Computed values

* RbK3Zn2Se4 (space group Cm): MACE-MPA-0+D3(BJ) (machine-learned potential) transverse speed of sound in a polycrystal 1.543 km/s, elastic Debye temperature 167.5 K
* Cu2Al2SeS3 (space group C2): HISS transverse speed of sound in a polycrystal 3.086 km/s, elastic Debye temperature 382.9 K
* Sn₄Se₅S₃ (space group Cm): PBEsol transverse speed of sound in a polycrystal 2.093 km/s, elastic Debye temperature 235.7 K
* Zn₂Sb₂O₇ (space group C2/m): PBEsol transverse speed of sound in a polycrystal 2.248 km/s, elastic Debye temperature 309.5 K
* KInSiGeO6 (space group C2): PBEsol transverse speed of sound in a polycrystal 3.315 km/s, elastic Debye temperature 469.0 K
* Zn2Cd4Te5Se (space group Cm): PET-MAD-S 1.6 (machine-learned potential) transverse speed of sound in a polycrystal 1.629 km/s, elastic Debye temperature 171.9 K
* BaAg₂HfS₄ (space group I222): PBEsol transverse speed of sound in a polycrystal 1.519 km/s, elastic Debye temperature 176.4 K
* Ba₅SrO₂S₄ (space group C2/m): SevenNet-0 (machine-learned potential) transverse speed of sound in a polycrystal 2.003 km/s, elastic Debye temperature 218.8 K
* TiAlGe (space group P-62m): PBEsol transverse speed of sound in a polycrystal 2.307 km/s, elastic Debye temperature 311.3 K
* CoAl₄ (space group R3̄m): PBEsol transverse speed of sound in a polycrystal 3.737 km/s, elastic Debye temperature 508.8 K
* Cu₂HgIn₂Se₃S₂ (space group Cm): PET-OMAD-S (machine-learned potential) transverse speed of sound in a polycrystal 1.811 km/s, elastic Debye temperature 211.8 K
* Y2AgAu (space group Fm-3m): PET-OMAD-S (machine-learned potential) transverse speed of sound in a polycrystal 1.865 km/s, elastic Debye temperature 220.3 K
* Ag3In3Te5Se (space group Cm): PET-OMAD-S (machine-learned potential) transverse speed of sound in a polycrystal 1.689 km/s, elastic Debye temperature 191.9 K
* Ba₅Sb₂P₂ (space group Cc): PET-OMAD-S (machine-learned potential) transverse speed of sound in a polycrystal 1.653 km/s, elastic Debye temperature 167.5 K
* Cs₂Au₂Te₅Se (space group C2): PET-OMat-S (machine-learned potential) transverse speed of sound in a polycrystal 0.835 km/s, elastic Debye temperature 81.55 K
* SrBi₂ZrO₆ (space group R3): PBEsol (remark: doubtful: two programs disagree under PBEsol) transverse speed of sound in a polycrystal 1.600 km/s, elastic Debye temperature 216.1 K
* InAl₄P₅ (space group I4̄): LDA transverse speed of sound in a polycrystal 3.908 km/s, elastic Debye temperature 470.5 K
* ScInN2 (space group Pmmn): PBEsol transverse speed of sound in a polycrystal 4.168 km/s, elastic Debye temperature 604.5 K
* AgAlTeSe (space group I2₁2₁2₁): PET-MAD-S 1.6+D3(BJ) (machine-learned potential) transverse speed of sound in a polycrystal 1.698 km/s, elastic Debye temperature 189.8 K
* Mg4CdZnO6 (space group Pm): PBEsol0 transverse speed of sound in a polycrystal 2.997 km/s, elastic Debye temperature 407.9 K
* Ba₂SiGeO₆ (space group P2₁): rigid-ion Morse (force field) transverse speed of sound in a polycrystal 2.025 km/s, elastic Debye temperature 260.9 K
* TaV₅N₃ (space group Cm): PET-OMat-S (machine-learned potential) transverse speed of sound in a polycrystal 3.735 km/s, elastic Debye temperature 557.7 K
* KTiF₂Cl₂ (space group P4/mmm): PBEsol transverse speed of sound in a polycrystal 3.094 km/s, elastic Debye temperature 374.6 K
* hcp Fe: r2SCAN (remark: doubtful: two programs disagree under PBEsol) transverse speed of sound in a polycrystal 4.590 km/s, elastic Debye temperature 706.8 K; vs lab value: Fe (Im-3m): transverse speed of sound 3240 m/s (293 K), Debye temperature 453 K (calorimetric, heat capacity Debye fit)